Compound	Space group	Case	Functional	Remark	Result
low-density amorphous InGaZnO$_{4}$ (5.53 g/cm³)	-	O atom (bonded to 1 In, 1 Ga and 1 Zn; 2.77 Å from the defect) at interstitial H (charge -1; as a hydroxyl; nearest metals Ga at 2.4 Å, In at 2.6 Å, In at 2.7 Å, Ga at 2.7 Å and Ga at 2.9 Å)	r2SCAN	such values missed their lab check; a learned potential made the glass; metals trap two of the electrons, and in HSE06 such forms are almost never as stable as charge +1	¹⁷O quadrupole coupling C_Q (eQV_zz/h) 3.63 MHz; asymmetry parameter of the nuclear quadrupole interaction 0.63
wurtzite AlN with Li on 12.5% of the cation sites and P on 12.5% of the cation sites	-	stress-free, one quasi-random Al36Li6P6N48 cell	HSE06	not checked against measurements	lattice constant a 3.094 Å; c 4.939 Å
wurtzite-structure AlN containing 8.33 at.% calcium and 8.33 at.% silicon relative to total cations	-	biaxially strained (-2%) (0001) film, single Al$_{40}$Ca$_{4}$Si$_{4}$N$_{48}$ SQS, coherent polarization reversal through the layered hexagonal phase	HSE06 on r²SCAN+rVV10 geometries	not checked against measurements	barrier height for polarization switching 625.9 meV per formula unit
bare (110) face of tungsten	-	reaction [S]* + AlMe2(OiPr) → Me* + [S]AlMe(OiPr)* (AlMe2(OiPr) = isopropoxodimethylaluminium) at a full inhibitor layer of butanethiol (bound by BuSH → C4H9* + S* + ½ H2; 2.7 per nm²), lateral cell area 1.48 nm², under 10 Pa of gas	transition-state theory on r²SCAN+rVV10	not checked against measurements; an unconfirmed saddle; the product can fall back, so it assumes a further step that takes 1 s; the separated products may be too high; with estimated vibrations	log10 of the site-normalized net reaction rate in s⁻¹ at 150 °C, with competing channels neglected -17.4; log10 of the site-normalized net reaction rate in s⁻¹ at 250 °C, with competing channels neglected -17.1; log10 of the site-normalized net reaction rate in s⁻¹ at 350 °C, with competing channels neglected -16.9
H interstitial in amorphous In-Ga-Zn-O (In:Ga:Zn = 4:2:3)	-	168-atom supercell, sample 2, E$_{F}$ at the CBM, referenced to ½H$_{2}$	r2SCAN	a learned potential made the glass; the activation energy is too high, to judge by measurements	formation plus migration energy for long-range diffusion, from the lowest-energy site, charge state +1 -0.03 eV
V_O defect in amorphous In-Ga oxide, In/Ga = 1/5	-	simulation cell of 180 atoms, sample ID 7	HSE06 + transition-state theory with r²SCAN prefactors	a learned potential made the glass; not checked against measurements	activation energy for defect diffusion (charge +2, 100–400 °C) 1.22 eV; log₁₀(D₀ / cm² s⁻¹) for charge state +2, 100–400 °C -3.2
monoclinic ZrO2	P21/c	interstitial H, charge 0, spin 1/2, about C1 symmetry, nucleus: O with 4 Zr at 2.15 to 2.29 Å, 2.15 Å from the atom with the most spin	HSE06	this charge is never the stable one	isotropic hyperfine parameter a for ¹⁷O 0.69 MHz; ¹⁷O axial hyperfine parameter b with A∥ = a + 2b -6.54 MHz; spin density integrated over the atom's Voronoi cell 0.075 electrons; p contribution to the site's PAW-sphere spin magnetisation 0.016 electrons
a-ZrSiO$_{4}$	-	reaction Zr-O + H2O → Zr-OH + H-O of one molecule with one Zr-O bond, one representative bond of length 2.23 Å between the attacked Zr (bound to 7 O) and the departing O (bound to 4 Zr, at 97°, 109° and 140° to the bond)	transition-state theory on r²SCAN+rVV10	not checked against measurements; a learned potential made the glass; other bonds change too; may be several orders of magnitude too high; the search is unsure in glasses with a metal; includes the molecule's move from another atom, where it may react more easily; rough, as the saddle's unstable mode wasn't resolved; the attacked bond doesn't fully break; no tunnelling or back reaction	log₁₀ k (k in s⁻¹, from the reactant complex, 25 °C) -15.9
H2O adsorbed on hydroxylated wurtzite ZnO(10-10), with 3.0 terminal OH, 3.0 bridging OH and 3.0 H2O per nm²	-	0.75 intact molecules per nm²	ωB97M-V//r²SCAN+rVV10	not checked against measurements	energy of adsorption, negative when adsorption is favorable -0.54 eV
CHCHCHC* dissociation into CHCHC* and CH* on Ir(111)	-	-	rev-vdW-DF2	-	C–C separation in the transition state of the bond undergoing scission 1.95 Å; magnitude of the imaginary frequency at the transition state in the rigid-slab approximation 464 cm-1; net Bader charge of the adsorbate at the transition state -0.66 e; ΔE$_{ZPE}$‡ for the forward reaction -0.08 eV
gaseous GeFCl2	-	name: dichlorofluorogermyl radical	ωB97M-V//ωB97X-D3(BJ)	-	Cl 3p character of the orbital vacated on vertical ionization 36 %; Ge 4s character of the orbital vacated on vertical ionization 28 %; Ge 4p character of the orbital vacated on vertical ionization 24 %; F 2p character of the orbital vacated on vertical ionization 8 %; proportion of the orbital losing an electron on vertical ionization that is not described by the free atoms' occupied shells 4 %; RMS radius of the vertically ionized orbital 1.9 Å
orthorhombic TiSi	Pnma	free-standing wire, 0.48 nm across and running along [001],, 6-atom Ti$_{3}$Si$_{3}$ repeat unit	RPBE on rescaled r²SCAN geometries	partly reconstructed from the ideal cut; functionals differ widely on its moments	N(E$_{F}$) 0.580 states/(eV atom)